DFT results

| Formula | Symmetry | Case | Method | Remark | Result |
|---|---|---|---|---|---|
| HexSH adsorbed on TiN(111), with a full layer of O in the places of the next N, and H on one O in three | - | non-dissociative adsorption, θ = 0.62 nm⁻² | rev-vdW-DF2 | not checked against measurements; an idealized termination | adsorption energy, defined as E(adsorbate/surface) − E(surface) − E(free adsorbate) -0.91 eV |
| the reaction TiCpCl3* + AlCl2* → TiCpCl2* + AlCl3* on Al-terminated γ-TiAl(110) | - | - | harmonic transition-state theory on RPBE//rev-vdW-DF2 | may include the slab's own magnetism; the program warned about an electronic state; the saddle is only one stage's, and another may be higher; DFT didn't follow the whole path | log10(k_rev/s⁻¹) at 300 °C, per site at unit coverages 6.4 |
| hcp Ru(0001) / 7 atomic planes of N-terminated WC-type TaN(0001) / hcp Ru(0001) junction | - | layers given from bottom to top, coincidence supercell of 16:13:16 surface cells, strain ≤ 1.4%, close-packed directions rotated by 14° then 14° from one crystal to the next | r2SCAN | this method missed its lab check; an idealized interface | work of adhesion Wad of the interface between TaN and the top Ru layer 3.12 J m-2 |
| CdTe | F-43m | slip by 1/2[1-10] on (111), in the shuffle set, under 2% compressive biaxial strain in the plane | LDA on r2SCAN geometries | not checked against measurements | unstable stacking-fault energy, also relaxed sideways 365 mJ/m² |
| hydroxylated monoclinic ZrO2 (-111) surface with a bridging OH density of 4.5 nm⁻² | - | reaction [C5H7O2]* + Ru(EtCp)2 → EtCp* + [C5H7O2]Ru(EtCp)* (Ru(EtCp)2 = bis(ethylcyclopentadienyl)ruthenium) at a full inhibitor layer of acetylacetone (enol) (bound by Hacac + OH* → C5H7O2* + H2O; 3.0 per nm²), cell footprint 1.33 nm² | HSE06-D3(BJ)//r2SCAN+rVV10 | not checked against measurements; from a constrained structure, not a true saddle | ETS relative to the separated reactants 5.60 eV; activation barrier relative to the adsorbed state 6.31 eV |
| paratellurite (tellurium(IV) oxide) | - | Mg at the Te position | r2SCAN with HSE06 band edges | a further charge may be stable | highest stable charge q 0.00 e; minimum stable charge state -2 e |
| InGaZnO4 (indium gallium zinc oxide) | P2/m | complex of an interstitial F atom and an interstitial F atom, Ga and Zn ordered in rows, charge 0, on the O site with 2 Ga at 1.89 to 1.90 Å and 2 Zn at 1.99 to 2.34 Å, atom: O with 1 O at 1.47 Å, 1 Ga at 1.94 Å and 1 Zn at 1.95 Å, part of the defect | r2SCAN | - | ground-state Bader charge of O -0.69 e |
| Pd2Si (dipalladium silicide) | P-62m | vacant Pd site, Pd 3g site | r2SCAN + dilute-defect thermodynamics | not checked against measurements; the crystal distorts easily, so it may depend on the cell | E_f,eff (low T, stoichiometric composition) 0.96 eV |